Task: estimate the r2SCAN result for calcium bismuth tantalate (space group Cmc2_1).
Answer: largest electro-optic tensor element rij 15.2 pm/V, largest product of the cubed refractive index and the Pockels coefficient 181 pm/V and largest electro-optic n³r normalised to the permittivity along the field 3.24 pm/V

Q: What does r2SCAN+rVV10 give for boron monoselenide (space group R-3m) (300 K)?
A: The lattice contribution to the thermal conductivity is 78 W m-1 K-1, the lattice thermal conductivity κ_pure of isotopically pure material is 160 W m-1 K-1, the lattice thermal conductivity at a grain size of 100 nm is 31 W m-1 K-1, the thermal diffusivity α (lattice only) is 43 mm²/s, the ρc_v is 1.83 MJ/(m³ K) and the anharmonic phonon line width in % of frequency (heat-capacity-weighted average) is 0.15.